Calculations on LuMgV$_{2}$O$_{6}$ in P1, triclinic with r2SCAN+U yield an enthalpy of formation of -2.9 eV atom⁻¹. Calculations on Li$_{2}$MnVF$_{6}$ in R3, rhombohedral with r2SCAN+U yield an energy relative to the most stable decomposition products of 32 meV atom⁻¹.